{"compound": "Ca2PdCu4Ge3", "space_group": "P-4m2", "system": "neutral Ge vacancy (5-fold site), 30-atom cell, from the pure elements", "method": "DFT-HSE06", "remark": "doubtful: it includes the strain energy of another functional's geometry", "formation energy E_f [eV]": 0.7}
{"compound": "Y₃Au₂Al", "space_group": "P4/mmm", "system": "neutral boron interstitial defect, supercell size: 24 atoms, reference: pure elements", "method": "DFT-r2SCAN", "formation energy E_f [eV]": 0.8}
{"compound": "SrNiSi₂", "space_group": "R3m", "system": "neutral silicon self-interstitial, supercell size: 32 atoms, reference: pure elements", "method": "DFT-r2SCAN", "formation energy E_f [eV]": 1.7}
{"compound": "TaNbNi", "space_group": "Fmmm", "system": "neutral tantalum-site vacancy, supercell size: 36 atoms, reference: pure elements", "method": "vdW-DF2", "remark": "doubtful: it includes the strain energy of another functional's geometry", "formation energy E_f [eV]": 1.8}
{"compound": "CsRbAg₂HfSe₄", "space_group": "P2", "system": "neutral antisite hafnium on the silver sublattice (site 2 of 2), supercell size: 36 atoms, reference: pure elements", "method": "DFT-PBEsol", "formation energy E_f [eV]": 0.9}
{"compound": "CaSc₂SiN₄", "space_group": "Cmcm", "system": "neutral nitrogen-site vacancy (next to 4 Sc), supercell size: 48 atoms, reference: pure elements", "method": "DFT-r2SCAN", "formation energy E_f [eV]": 4.4}
{"compound": "Sc₂HfZr₄Ti", "space_group": "P4/mmm", "system": "neutral zirconium-site vacancy, supercell size: 32 atoms, reference: pure elements", "method": "r2SCAN+D3(BJ)", "remark": "doubtful: it includes the strain energy of another functional's geometry", "formation energy E_f [eV]": 2.2}
{"compound": "K₂SrCd₂O₄", "space_group": "C2/m", "system": "neutral oxygen self-interstitial, supercell size: 27 atoms, reference: pure elements", "method": "DFT-r2SCAN", "formation energy E_f [eV]": 0.4}
{"compound": "GaAl₃N₃P", "space_group": "Cm", "system": "neutral gallium-site vacancy (next to 4 N), supercell size: 32 atoms, reference: pure elements", "method": "r2SCAN+D4", "formation energy E_f [eV]": 6.0}
{"compound": "Pd2AuSn4", "space_group": "R-3m", "system": "neutral Sn vacancy (6-fold site), 28-atom cell, from the pure elements", "method": "rev-vdW-DF2", "remark": "doubtful: it includes the strain energy of another functional's geometry", "formation energy E_f [eV]": 1.4}
{"compound": "ZrTi5C6", "space_group": "C2/m", "system": "neutral Ti vacancy (site 2 of 3), 36-atom cell, from the pure elements", "method": "optB88-vdW", "remark": "doubtful: it includes the strain energy of another functional's geometry", "formation energy E_f [eV]": 8.5}
{"compound": "Sc₇Ga₃N₂", "space_group": "Cmmm", "system": "neutral gallium-site vacancy (next to 2 Ga and 10 Sc), supercell size: 24 atoms, reference: pure elements", "method": "OFR2", "remark": "doubtful: it includes the strain energy of another functional's geometry", "formation energy E_f [eV]": 2.9}
{"compound": "GeBiSbTe4", "space_group": "P2", "system": "neutral Sb-on-Ge antisite (6-fold site), 28-atom cell, from the pure elements", "method": "DFT-PBEsol", "formation energy E_f [eV]": 0.1}
{"compound": "Sn₂Ge₂SSe₇", "space_group": "P3m1", "system": "neutral selenium-site vacancy (site 6 of 7), supercell size: 36 atoms, reference: pure elements", "method": "r2SCAN+D3(BJ)", "formation energy E_f [eV]": 1.5}
{"compound": "Cs₂BaThS₄", "space_group": "P2/m", "system": "neutral cesium-site vacancy (site 1 of 2), supercell size: 32 atoms, reference: pure elements", "method": "DFT-PBEsol", "formation energy E_f [eV]": 3.1}
{"compound": "Cd₂Zn₅Te₇", "space_group": "R3m", "system": "neutral cadmium-site vacancy (site 1 of 2), supercell size: 42 atoms, reference: pure elements", "method": "PET-MAD-S 1.6 (machine-learned potential)", "formation energy E_f [eV]": 2.2}
{"compound": "BaFeSi₃", "space_group": "I4mm", "system": "neutral iron-site vacancy, supercell size: 25 atoms, reference: pure elements", "method": "TPSS", "remark": "doubtful: it includes the strain energy of another functional's geometry", "formation energy E_f [eV]": -0.4}
{"compound": "Ti5Co4Pd", "space_group": "P4/mmm", "system": "neutral Co vacancy (site 1 of 2), 40-atom cell, from the pure elements", "method": "DFT-r2SCAN", "remark": "doubtful: it includes the strain energy of another functional's geometry", "formation energy E_f [eV]": 1.8}
{"compound": "Cu₆InGa", "space_group": "P-6m2", "system": "neutral copper-site vacancy (site 2 of 2), supercell size: 24 atoms, reference: pure elements", "method": "DFT-PBEsol", "formation energy E_f [eV]": 0.7}
{"compound": "LaTiO₃", "space_group": "P-1", "system": "neutral lanthanum self-interstitial, supercell size: 30 atoms, reference: pure elements", "method": "DFT-r2SCAN", "formation energy E_f [eV]": 1.0}
{"compound": "HfTiVSe₆", "system": "neutral selenium-site vacancy (next to 1 Hf and 2 Ti) in a sheet, supercell size: 27 atoms, reference: pure elements", "method": "SevenNet-l3i5 (machine-learned potential)", "formation energy E_f [eV]": 1.3}
{"compound": "RbNa₄I₅", "space_group": "C2/m", "system": "neutral antisite iodine on the sodium sublattice (site 1 of 2), supercell size: 30 atoms, reference: pure elements", "method": "DFT-PBEsol", "formation energy E_f [eV]": 2.7}
{"compound": "Na₂LiIrCl₆", "space_group": "R3", "system": "neutral iridium-site vacancy, supercell size: 40 atoms, reference: pure elements", "method": "DFT-r2SCAN", "formation energy E_f [eV]": 3.7}
{"compound": "TiNb₂Ge₆", "space_group": "C222", "system": "neutral germanium-site vacancy (next to 5 Ge, 2 Nb and 3 Ti), supercell size: 36 atoms, reference: pure elements", "method": "BLYP", "remark": "doubtful: it includes the strain energy of another functional's geometry", "formation energy E_f [eV]": 0.5}